formula, space group, system, theory, remark, result
LiFeHfZrO6, R3, -, r2SCAN meta-GGA, -, ΔE_f -2.90 eV atom⁻¹
orthorhombic Mg4La2NdCu4, Immm, -, DFT (PBEsol), "doubtful: the cells may be in different spin or electronic states, so their differences needn't come from the stated change", density of states within about 0.4 eV of the Fermi energy 1.299 states/eV per atom; spin polarisation in the vicinity of the Fermi level 47.45 %; maximum site-projected spin moment 3.215 μB
orthorhombic Hf2TiO5, Cmc2_1, at 2 GPa, r2SCAN+D3(BJ), -, net magnetization 0.25 μB/atom
orthorhombic TiCo2, Cmmm, -, r2SCAN meta-GGA, doubtful, density of states within about 0.2 eV of the Fermi energy 0.738 states/eV per atom; spin polarisation in the vicinity of the Fermi level -60.87 %; maximum site-projected spin moment 1.049 μB
trigonal BaCa2CuSi2O8, P-3m1, -, MVS, -, density of states within about 0.4 eV of the Fermi energy 0.180 states/eV per atom; spin polarisation in the vicinity of the Fermi level -100 %; maximum site-projected spin moment 0.755 μB
rhombohedral Ti7Pb4, R-3m, -, DFT (PBEsol), -, density of states within about 0.4 eV of the Fermi energy 1.057 states/eV per atom
pyrite-type lead dioxide, -, +1% uniaxial strain along [111], DFT (PBEsol), -, strain energy 0.679 meV atom⁻¹; axial stress under uniaxial loading (tensile positive) 1.813 GPa
trigonal Ca2H3Br, P-3m1, +0.8% uniaxial strain along [0001], DSH, -, "theoretical direct gap E_g,dir 3.495 eV"
triclinic C20H28O4, P-1, -, HSE06+D3, -, theoretical band gap E_g 3.91 eV
trigonal TiSnPtS6, P3m1, -0.8% biaxial strain in the (0001) plane, r2SCAN+rVV10, -, volume 20.4 Å³/atom
Pd7Al, I4/mmm, -, DFT-LDA, -, density of states within about 0.2 eV of the Fermi energy 1.112 states/eV per atom
Bi2Te2ICl, P3m1, -, PET-MAD-S 1.6+D3(BJ) (machine-learned potential), -, lowest ω_opt(Γ) (< 0 if imaginary) 14.10 cm-1
monoclinic YAu3As2, C2/m, -, DFT (PBEsol), -, ΔE_f -0.41 eV atom⁻¹
monoclinic HfTiS2Se2, Cm, -, rVV10, -, volume 22.7 Å³/atom
rhombohedral Ti3Si4C7, R3m, at 1.5 GPa, DFT (PBEsol), -, median of the energy distribution of optical transitions 3.671 eV
tetragonal UMo4C4, I4/m, -, mBEEF, doubtful: it includes the strain energy of another functional's geometry, ΔE_f -0.11 eV atom⁻¹
V2Fe3Co, P63/mmc, -, DFT (PBEsol), -, net magnetization 0.24 μB/atom
YAlO2S, P4mm, -2.4% biaxial strain in the (001) plane, DFT-LDA, -, volume 13.6 Å³/atom
cubic Ir7Sn, Fm-3m, -, PET-OMat-S (machine-learned potential), -, volume 15.1 Å³/atom
tetragonal SrPtGa6, P4/mmm, -, MACE-MPA-0 (machine-learned potential), -, compression modulus 63 GPa
rhombohedral Pb4S3, R-3m, -, DFT-LDA, -, density of states within about 0.2 eV of the Fermi energy 0.350 states/eV per atom
tetragonal Cs5AgO2Te, P4/mmm, -, TPSS, -, volume 40.2 Å³/atom
RuCo4Cu4, I4/mmm, -, PBEsol+DMFT, -, largest long-lived d-shell local moment in the paramagnetic state 1.017 μB; largest instantaneous d-shell moment m_inst 1.666 μB; quasiparticle mass renormalisation 2.374
tetragonal BaAg2PbSi, I4mm, -, r2SCAN meta-GGA, -, ΔE_f -0.28 eV atom⁻¹